Calculated properties

1. barium iridium oxide Ba2IrO6 in Fm-3m, (111) face, 14.0 Å slab: mBEEF density of states within about 0.2 eV of the Fermi level 0.748 states/eV per atom
2. Hf2ZrTi5N8 in R3m, C substituting for N (site 2 of 8), 12.5% C: vdW-DF2 density of states within about 0.4 eV of the Fermi level 0.386 states/eV per atom
3. orthorhombic KNbO3, gallium incorporated on the niobium sublattice, substituted fraction x = 1/6: DFT (r2SCAN) lattice constant a 3.990 Å, lattice constant b 5.655 Å, lattice constant c 5.660 Å, mean distance from the doped site to its 6 nearest neighbours 2.016 Å, change in volume per atom -1.875 %
4. Li3Lu3Se5S in Cm: DFT (PBEsol) hole mass (harmonic mean over directions) 0.628 m_e, shear modulus (Hill average) 31.66 GPa, Young's modulus (Hill average) 77.91 GPa, highest zone-centre vibration of the computed cell 268.4 cm⁻¹, energy of mixing from LiLuS2 and LiLuSe2 in the R-3m structure 3.196 meV/atom, Poisson's ratio (Hill average) 0.230
5. Ti10B5CSi4 in Pm: PET-MAD-S 1.6 (machine-learned potential) transverse speed of sound in a polycrystal 4.732 km/s, elastic Debye temperature 661.0 K
6. cobalt boride CoB in I41/amd, nickel incorporated on the cobalt sublattice, substituted fraction x = 1/16: HSE12s density of states within about 0.4 eV of the Fermi level 0.222 states/eV per atom
7. YCu4 in I4/mmm: r2SCAN+SOC density of states within about 0.4 eV of the Fermi level 0.427 states/eV per atom
8. Pt in I4/mmm, Be substituting for Pt, 1 in 36: hybrid DFT (HSE06) substitution energy -1.66 eV
9. SnGe5Si8 in Cm, neutral antisite tin on the germanium sublattice (next to 1 Ge, 1 Si and 2 Sn), pure-element reservoirs, 28-atom supercell: WC (remark: doubtful: it includes the strain energy of another functional's geometry) formation energy 0.51 eV
10. Ga2AsSb in I-42d, (110) surface, 4.2 Å film: DFT (r2SCAN) surface energy 0.49 J/m2
11. Mg-Nb-Co compound Mg3NbCo8 in P3m1, neutral magnesium vacancy (next to 12 Co and 4 Mg), supercell size: 36 atoms: r2SCAN+rVV10 density of states within about 0.4 eV of the Fermi level 0.827 states/eV per atom, spin polarisation near the Fermi level -48.78 %, largest spin moment on one atom 1.885 μB
12. Cr-Ir-Ga compound CrIrGa2 in Fm-3m, (110) face, 4.3 Å slab: DFT (LDA) (remark: doubtful: it includes the strain energy of another functional's geometry) surface energy 1.88 J/m2
13. rubidium potassium silver chloride RbKAg2Cl6 in P-1: DFT (PBEsol) volume 28.8 Å³/atom
14. enargite-type Cu3SbS4, chromium incorporated on the copper sublattice (site 1 of 2), substituted fraction x = 1/12: DFT (r2SCAN) lattice constant a 7.546 Å, lattice constant b 6.547 Å, lattice constant c 6.349 Å, mean distance from the doped site to its 4 nearest neighbours 2.126 Å, change in volume per atom 1.287 %
15. cadmium aluminum telluride CdAl2Te4 in P-42m, zinc incorporated on the aluminum sublattice, substituted fraction x = 1/8: DFT (r2SCAN) lattice constant a 5.968 Å, lattice constant c 6.448 Å, mean distance from the doped site to its 4 nearest neighbours 2.668 Å, change in volume per atom -0.287 %
16. B6As5Sb in Pm, gallium incorporated on the boron sublattice (site 6 of 6), substituted fraction x = 1/24: DFT (LDA) (remark: doubtful: it includes the strain energy of another functional's geometry) substitution energy 0.66 eV
17. calcium iridium cobalt silicide CaIrCoSi2 in I-4m2, (100) face, 5.9 Å slab: hybrid DFT (HSE06) calculated band gap 0.00 eV
18. hafnium zirconium tungsten carbide Hf2Zr2WC5 in R3m: optB88-vdW density of states within about 0.4 eV of the Fermi level 0.228 states/eV per atom
19. Mg-Rh-In compound MgRh2In in P4/mmm, neutral antisite indium on the rhodium sublattice, supercell size: 32 atoms: HISS density of states within about 0.4 eV of the Fermi level 0.176 states/eV per atom
20. Ir-Rh compound Ir7Rh3 in C2/m: DFT (PBEsol) lowest optical phonon at the zone centre (negative if imaginary) 117.3 cm⁻¹
21. Pd-Au-Al compound Pd2Au8Al in C2/m: DFT (PBEsol) (remark: without LO-TO splitting) highest zone-center phonon 199 cm-1
22. BaH2SiP4O14 in P-1, germanium incorporated on the phosphorus sublattice (site 2 of 2), substituted fraction x = 1/8: DD-r2SCANH calculated gap between filled and empty levels 5.443 eV, net spin moment of the cell 1 μB, largest spin moment on one atom 0.829 μB
23. Cd2ZnSSe2 in Cmc21: Stillinger-Weber (force field) volume 24.9 Å³/atom
24. strontium copper oxide SrCu2O3 in Cmmm, chlorine incorporated on the oxygen sublattice (6-fold site), substituted fraction x = 1/18: DFT (PBEsol) density of states within about 0.4 eV of the Fermi level 0.314 states/eV per atom
25. copper tin sulfide Cu2SnS3 in Cmc21, (100) face, 11.4 Å slab: DFT (PBEsol) surface energy 0.30 J/m2
26. lanthanum yttrium phosphide LaY4P5 in Immm: DFT (PBEsol) lowest optical phonon at the zone centre (negative if imaginary) 81.00 cm⁻¹
27. Cu4SnSiTe6 in Cm: hybrid DFT (HSE06) calculated band gap 0.00 eV
28. CoPt2Pd in P4/mmm, (110) surface, 7.6 Å film: DFT (r2SCAN) magnetic moment 0.77 μB/atom
29. Mg5Pd in P4/mmm: r2SCAN+SOC density of states within about 0.2 eV of the Fermi level 0.321 states/eV per atom
30. LiLuF4 in I41/a: hybrid DFT (HSE06) formation energy -3.89 eV/atom
31. Y5Si3 in P63/mcm, Pt substituting for Si, 1 in 12: DFT (r2SCAN) substitution energy -0.26 eV
32. Ru-Rh-Al compound Ru2RhAl3 in P4/mmm, (110) face, 8.4 Å slab: WC density of states within about 0.2 eV of the Fermi level 0.730 states/eV per atom